Simulation summary

diamond cubic Si (space group Fd-3m), Ir on Si's site, charge +1 by PBEsol (remark: from a small supercell, whose images affect the defect strongly) => isotropic on-site force constant of Ir 18.1 eV/Å²
IGZO (space group R3m), La-on-In substitution (La$_{In}$), ordered structural model, uncharged defects at 1 × 10²⁶ m⁻³, orientation-averaged by HSE06 (partly with r²SCAN force constants) + T-matrix and Boltzmann transport (remark: the same calculation in r2SCAN missed its lab check; the real, disordered material conducts heat much less well; probably a little high, from the phonon mesh) => κ$_L$ reduction at 300 K 12 %, increase in thermal resistivity at 300 K 5.3 m K/kW
amorphous SiO$_2$ with 4.1 OH/nm², reaction O-H* + Hf(OtBu)4 → O-Hf(OtBu)3* + tBuOH (Hf(OtBu)4 = tetrakis(tert-butoxo)hafnium) at a full inhibitor layer of bis(dimethylamino)dimethylsilane (bound by SiMe2(NMe2)2 + H* → SiC4H12N* + C2H7N; 2.1 per nm²), less one molecule per cell,, A = 1.45 nm² per cell by ωB97M-V//r²SCAN+rVV10 (remark: not checked against measurements; crowded by its periodic images; one patch of a glass that a learned potential made; the reference layer relaxed to a lower form; the slab has a lower form) => activation barrier from the adsorbed state 0.51 eV
EtSH adsorbed on Ru(0001), with a full layer of H in fcc hollows, molecular adsorbate, areal density 0.99 nm⁻² by rev-vdW-DF2 (remark: not checked against measurements) => adsorption energy (negative if bound) -0.40 eV
monoclinic hafnium(IV) oxide (space group P2$_1$/c), Cu-on-Hf substitution (Cu$_{Hf}$), total magnetic moment 2 μB for q = -1 and 1 μB for q = -2, metastable configuration at q = -1 by HSE06 => total mass-weighted distortion ΔQ (-1/-2) 3.41 amu^½ Å, largest single-atom relaxation between charge states -1 and -2 0.18 Å
clean TiN(100), S atom (in F2S, which has no bond to the surface; bonded to 2 F) of reacted SF6 (split into F2S (with no bond to the surface) and 4 × F (on Ti)), adsorbed at a surface density of 0.86 × 10¹⁴ per cm² by r²SCAN+rVV10 (remark: other products may be lower) => S-F bond distance 1.61 Å, height along the surface normal, measured from the adsorbate-free slab's topmost heavy atom 4.1 Å
diamond-cubic germanium, P–N defect pair (P$_{Ge}$–N$_{Ge}$), at the measured lattice, charge 0, atom: P with 3 Ge at 2.36 Å, part of the defect by r²SCAN => ground-state Bader charge of P -0.54 e
stepped 4H-SiC(000$\bar{1}$) surface with bilayer steps, H-terminated except at the reaction site, reaction SiH2(g) + CH3* → CH2(SiH3)* (insertion in a surface bond) at a surface Si atom at a step's edge, neighbouring Si site occupied by H, cell area 2.62 nm² by transition-state theory on rev-vdW-DF2//r²SCAN+rVV10 (remark: not checked against measurements) => log k (base 10, s⁻¹) referenced to the adsorbed state, T = 1100 °C 9.2
gaseous WOCl4(NCMe)⁺, doublet, cation of: (acetonitrile)tetrachlorooxotungsten by ωB97X-D3(BJ) => energy of zero-point vibrations 1.541 eV
In-Ga-Zn oxide (amorphous, 1:1:4 metal atomic ratio), Zn atom (bonded to 3 O and 1 H; to 4 O without the defect; 1.75 Å from the defect) at interstitial H (charge -1; as H on metal; nearest metals Zn at 1.7 Å, Zn at 1.8 Å, Zn at 2.2 Å, Zn at 2.7 Å and Zn at 2.9 Å) by r²SCAN (remark: not checked against measurements; a learned potential made the glass; usually not the lowest form at this charge; without the cell's charged background, about 0.2 eV higher per unit of positive charge; with the core hole its sign may differ) => ΔE$_B$(Zn 1s, initial state) with respect to the pristine-film Zn average 0.33 eV, Zn 1s binding energy shift in the initial-state approximation, relative to the same atom without the defect 0.29 eV
β-Ga2O3 (space group C2/m), interstitial O next to interstitial O, charge +1, spin 1/2, about C1 symmetry, nucleus: O with 1 O at 1.31 Å and 1 Ga at 2.02 Å, part of the defect and with the most spin by HSE06 (remark: this charge is never the stable one) => N$_p$↑ − N$_p$↓ in the atom's PAW sphere 0.450 electrons
bare Mo(110), Cl atom (bonded to Ta) of intact adsorbed TaCl5, coverage 0.89 per nm² by PBEsol ΔSCF on r²SCAN+rVV10 geometries (remark: not checked against measurements; at best metastable, as a reacted form is lower; a charge-transfer final state, so the main line may lie higher) => ΔE$_B$(Cl 2p3/2) vs. TaCl$_5$(g) (Cl bound to Ta, 2.27 Å from its heavy neighbor) after adding the work function Φ of the adsorbate-free surface -3.93 eV
polar Pca2₁ phase of Hf$_{0.5}$Zr$_{0.5}$O$_2$ with 9.38 cat.% Mn and compensating vacancies on 4.69% of O sites, fully relaxed Zr$_{15}$Hf$_{14}$Mn$_3$O$_{61}$ supercell, one special quasi-random structure by r²SCAN+rVV10 (remark: not checked against measurements) => lattice constant a 5.213 Å, unit-cell dimension along the b axis 5.048 Å, cell length c 5.077 Å
CH$_3$CH$_2$CH$_2$CH$_2$(ads) → CH$_3$CH$_2$CH$_2$CH(ads) + H(ads) on Si-terminated Mo$_3$Si(110) by r²SCAN+rVV10//rev-vdW-DF2 (remark: not checked against measurements) => ΔE of reaction with adsorbates at infinite separation 0.79 eV
second intermediate in the aqueous cleavage of the Si-O bond of Si(OH)3-OSi(OH)3 (a cluster model of SiO2) by water (helped by NH4⁺), 3 further explicit waters, etchant at 1 mol/L, associative path; at this point: adduct by ωB97M-V/SMD//B3LYP-D4 => Wiberg bond index of the Si–O bond to the leaving group 0.63, IAO net charge q(Si) of the central atom 1.87 e, IAO charge on the leaving O -1.03 e
amorphous Si3N4 with 4.3 NH2 and 4.3 NH per nm², reaction MoOF4 → MoOF3* + F* at a full inhibitor layer of acetic acid (bound by AcOH + NH2* → C2H3O2* + NH3; 4.3 per nm²), 1.16 nm² cell by optB88-vdW//r²SCAN+rVV10 (remark: not checked against measurements; from a constrained structure, not a true saddle; its edge-sharing tetrahedra may be unusually reactive; one patch of a glass that a learned potential made; the slab has a lower form; the true top may be higher) => ΔE$_{TS}$ (vs. separated reactants) -0.11 eV, activation barrier from the adsorbed state 1.18 eV, ΔE$_{TS}$ = E$_{TS}$(with inhibitor) − E$_{TS}$(without inhibitor), best site on each surface 0.32 eV
elementary step CHCC* + * → CH* + C2* on Si-terminated NbSi$_2$(10$\bar{1}$2) by optB88-vdW//rev-vdW-DF2 (remark: not checked against measurements; the surface itself rearranges) => ΔE of reaction with adsorbates at infinite separation 0.46 eV
AlMe2Cl adsorbed on AlN(0001), with three F for every four top Al atoms, molecular adsorbate, areal density 1.00 nm⁻² by HSE06-D3//r²SCAN+rVV10 (remark: not checked against measurements; the slab has an unscreened polarization field; at best metastable, as a reacted form is lower in r2SCAN+rVV10; a bond of the surface opens) => adsorption energy relative to ½ [AlMe2Cl]2 -2.80 eV
the reaction Ir(Me-amd)* → Ir* + Me-amd* on Si-terminated IrSi(011) (axes b < a < c), Me-amd: N,N'-dimethylacetamidinate by rev-vdW-DF2 (remark: this method missed its lab check) => activation barrier relative to the adsorbed reactant 0.87 eV
intermetallic Pt$_5$Al$_3$ (space group Pbam), r2SCAN-relaxed structure, c < a < b by r²SCAN => G/A (ballistic) across (001) 0.342 ×10¹⁵ S/m², G/A (ballistic) across (100) 0.313 ×10¹⁵ S/m², G/A (ballistic) across (010) 0.443 ×10¹⁵ S/m², G/A (ballistic) across (110) 0.353 ×10¹⁵ S/m², G/A (ballistic) across (101) 0.334 ×10¹⁵ S/m², G/A (ballistic) across (011) 0.367 ×10¹⁵ S/m²
CH$_3$CH(CH$_2$)OH on the (110) surface of tungsten by r²SCAN+rVV10//rev-vdW-DF2 (remark: the same calculation in rev-vdW-DF2 missed its lab check) => formation energy (gas-phase references: CH$_4$, H$_2$O, H$_2$) 1.30 eV
Rh adatom (single) on Rh(111), top layer Rh_3Ag in composition by transition-state theory on PBEsol (remark: not checked against measurements; functionals disagree on its spin; the added element's arrangement is assumed; the prefactor is assumed, and may be tenfold off) => rate constant k$_{ex}$(25 °C) per path for exchange with a surface atom 5.4e-14 s⁻¹, rate constant k$_{ex}$(100 °C) per path for exchange with a surface atom 7.7e-09 s⁻¹, rate constant k$_{ex}$(250 °C) per path for exchange with a surface atom 0.0057 s⁻¹, rate constant k$_{ex}$(400 °C) per path for exchange with a surface atom 10 s⁻¹
molybdenum monocarbide (space group P$\bar{6}$m2), 1/3[2$\bar{1}$$\bar{1}$0](01$\bar{1}$1) slip by r²SCAN => slip vector magnitude 2.912 Å